Simulation summary

- Sc2Mg2Hf (I4/mmm): r²SCAN Sc 3d projected DOS at the Fermi level (states/eV per Sc atom) 1.01, Hf 5d projected DOS at the Fermi level (states/eV per Hf atom) 0.84
- EuNiAs$_{2}$ (Cmcm): r²SCAN Eu 5d projected DOS at the Fermi level (states/eV per Eu atom) 0.20, Eu 4f projected DOS at the Fermi level (states/eV per Eu atom) 0.54, Ni 3d projected DOS at the Fermi level (states/eV per Ni atom) 0.47, As 4s projected DOS at the Fermi level (states/eV per As atom) 0.039, As 4p projected DOS at the Fermi level (states/eV per As atom) 0.26
- FeVTe3 (P21/m): r²SCAN+rVV10 Fe 3d projected DOS at the Fermi level (states/eV per Fe atom) 0.20, V 3d projected DOS at the Fermi level (states/eV per V atom) 0.33, Te 5s projected DOS at the Fermi level (states/eV per Te atom) 0.001, Te 5p projected DOS at the Fermi level (states/eV per Te atom) 0.11
- Pd$_{8}$AlSb$_{2}$ (C2/m): r²SCAN Pd 4d projected DOS at the Fermi level (states/eV per Pd atom) 0.24, Al 3p projected DOS at the Fermi level (states/eV per Al atom) 0.32, Sb 5s projected DOS at the Fermi level (states/eV per Sb atom) 0.054, Sb 5p projected DOS at the Fermi level (states/eV per Sb atom) 0.43
- V2MoAl (P4/mmm): r²SCAN V 3d projected DOS at the Fermi level (states/eV per V atom) 1.02, Mo 4d projected DOS at the Fermi level (states/eV per Mo atom) 0.41, Al 3p projected DOS at the Fermi level (states/eV per Al atom) 0.085
- SrYRh$_{6}$B$_{4}$ (Pmmm): r²SCAN Sr 4d projected DOS at the Fermi level (states/eV per Sr atom) 0.27, Y 4d projected DOS at the Fermi level (states/eV per Y atom) 0.75, Rh 4d projected DOS at the Fermi level (states/eV per Rh atom) 0.31, B 2p projected DOS at the Fermi level (states/eV per B atom) 0.17
- RhPd$_{2}$Au (R$\bar{3}$m): r²SCAN Rh 4d projected DOS at the Fermi level (states/eV per Rh atom) 1.53, Pd 4d projected DOS at the Fermi level (states/eV per Pd atom) 0.84, Au 5d projected DOS at the Fermi level (states/eV per Au atom) 0.15
- MgTiRhPt (F$\bar{4}$3m): r²SCAN Ti 3d projected DOS at the Fermi level (states/eV per Ti atom) 0.95, Rh 4d projected DOS at the Fermi level (states/eV per Rh atom) 0.98, Pt 5d projected DOS at the Fermi level (states/eV per Pt atom) 0.43
- Hf2V3Ga (R-3m): r²SCAN Hf 5d projected DOS at the Fermi level (states/eV per Hf atom) 1.29, V 3d projected DOS at the Fermi level (states/eV per V atom) 1.01, Ga 4s projected DOS at the Fermi level (states/eV per Ga atom) 0.035, Ga 4p projected DOS at the Fermi level (states/eV per Ga atom) 0.22
- BaAc$_{2}$Mn$_{2}$O$_{7}$ (I4/mmm): r²SCAN+U Ba 5d projected DOS at the Fermi level (states/eV per Ba atom) 0.002, Mn 3d projected DOS at the Fermi level (states/eV per Mn atom) 0.24, Ac 6d projected DOS at the Fermi level (states/eV per Ac atom) 0.005, Ac 5f projected DOS at the Fermi level (states/eV per Ac atom) 0.003, O 2p projected DOS at the Fermi level (states/eV per O atom) 0.064
- CaPd2Sb (R-3m): r²SCAN Ca 3d projected DOS at the Fermi level (states/eV per Ca atom) 0.22, Pd 4d projected DOS at the Fermi level (states/eV per Pd atom) 0.32, Sb 5s projected DOS at the Fermi level (states/eV per Sb atom) 0.032, Sb 5p projected DOS at the Fermi level (states/eV per Sb atom) 0.66
- CeAsOSe2 (P21/m): r²SCAN Ce 5d projected DOS at the Fermi level (states/eV per Ce atom) 0.037, Ce 4f projected DOS at the Fermi level (states/eV per Ce atom) 2.95, As 4s projected DOS at the Fermi level (states/eV per As atom) 0.014, As 4p projected DOS at the Fermi level (states/eV per As atom) 0.16, O 2p projected DOS at the Fermi level (states/eV per O atom) 0.036, Se 4p projected DOS at the Fermi level (states/eV per Se atom) 0.048
- SrMgAg$_{4}$In$_{2}$ (R$\bar{3}$m): r²SCAN Sr 4d projected DOS at the Fermi level (states/eV per Sr atom) 0.60, Ag 4d projected DOS at the Fermi level (states/eV per Ag atom) 0.044, In 5s projected DOS at the Fermi level (states/eV per In atom) 0.061, In 5p projected DOS at the Fermi level (states/eV per In atom) 0.62
- Ba$_{2}$LaCu$_{3}$O$_{7}$ (La-123) (Pmmm): r²SCAN Ba 5d projected DOS at the Fermi level (states/eV per Ba atom) 0.016, La 5d projected DOS at the Fermi level (states/eV per La atom) 0.010, La 4f projected DOS at the Fermi level (states/eV per La atom) 0.011, Cu 3d projected DOS at the Fermi level (states/eV per Cu atom) 0.33, O 2p projected DOS at the Fermi level (states/eV per O atom) 0.25
- Mg$_{2}$RhBi (P4/mmm): r²SCAN Rh 4d projected DOS at the Fermi level (states/eV per Rh atom) 0.40, Bi 6s projected DOS at the Fermi level (states/eV per Bi atom) 0.032, Bi 6p projected DOS at the Fermi level (states/eV per Bi atom) 0.54
- Ca$_{4}$RhP (P4/mmm): r²SCAN Ca 3d projected DOS at the Fermi level (states/eV per Ca atom) 0.49, Rh 4d projected DOS at the Fermi level (states/eV per Rh atom) 0.21, P 3p projected DOS at the Fermi level (states/eV per P atom) 0.25
- V$_{6}$NiGe (Pm$\bar{3}$): r²SCAN V 3d projected DOS at the Fermi level (states/eV per V atom) 1.09, Ni 3d projected DOS at the Fermi level (states/eV per Ni atom) 0.49, Ge 4s projected DOS at the Fermi level (states/eV per Ge atom) 0.021, Ge 4p projected DOS at the Fermi level (states/eV per Ge atom) 0.20
- Sc$_{3}$MgFe$_{8}$ (R3m): r²SCAN Sc 3d projected DOS at the Fermi level (states/eV per Sc atom) 0.41, Fe 3d projected DOS at the Fermi level (states/eV per Fe atom) 0.46
- Sc$_{4}$TiIn$_{3}$ (I4/mmm): r²SCAN Sc 3d projected DOS at the Fermi level (states/eV per Sc atom) 0.74, Ti 3d projected DOS at the Fermi level (states/eV per Ti atom) 0.31, In 5s projected DOS at the Fermi level (states/eV per In atom) 0.009, In 5p projected DOS at the Fermi level (states/eV per In atom) 0.17
- ordered SrMg$_{2.5}$Zn$_{1.5}$ (Cmc2$_{1}$): r²SCAN Sr 4d projected DOS at the Fermi level (states/eV per Sr atom) 1.13, Zn 3d projected DOS at the Fermi level (states/eV per Zn atom) 0.005
- La5Rh2Sb (I4/mcm): r²SCAN La 5d projected DOS at the Fermi level (states/eV per La atom) 0.78, La 4f projected DOS at the Fermi level (states/eV per La atom) 0.076, Rh 4d projected DOS at the Fermi level (states/eV per Rh atom) 0.22, Sb 5s projected DOS at the Fermi level (states/eV per Sb atom) 0.026, Sb 5p projected DOS at the Fermi level (states/eV per Sb atom) 0.13
- Ba$_{2}$Pd$_{2}$Cu (Immm): r²SCAN Ba 5d projected DOS at the Fermi level (states/eV per Ba atom) 0.44, Pd 4d projected DOS at the Fermi level (states/eV per Pd atom) 0.12, Cu 3d projected DOS at the Fermi level (states/eV per Cu atom) 0.069
- Pd$_{8}$Au$_{2}$Sn (C2/m): r²SCAN Pd 4d projected DOS at the Fermi level (states/eV per Pd atom) 0.71, Au 5d projected DOS at the Fermi level (states/eV per Au atom) 0.17, Sn 5s projected DOS at the Fermi level (states/eV per Sn atom) 0.090, Sn 5p projected DOS at the Fermi level (states/eV per Sn atom) 0.19
- YNiCu$_{2}$ (Cmcm): r²SCAN Y 4d projected DOS at the Fermi level (states/eV per Y atom) 0.59, Ni 3d projected DOS at the Fermi level (states/eV per Ni atom) 0.46, Cu 3d projected DOS at the Fermi level (states/eV per Cu atom) 0.090